Calculated properties

- hexagonal CaLaRh$_4$In$_2$ in P-6m2, No. 187, neutral lanthanum on the indium site, relative to the pure elements, supercell of 32 atoms: MACE-MPA-0 (machine-learned potential) defect formation enthalpy ΔH$_f$ -0.83 eV
- triclinic Pt$_5$Cu$_3$ in P1, No. 1, neutral missing platinum atom (site 4 of 5), 24-site supercell: r2SCAN avg. 1NN radial relaxation around the defect (+ outward, − inward) -0.046 angstrom, max. displacement of host atoms 0.072 angstrom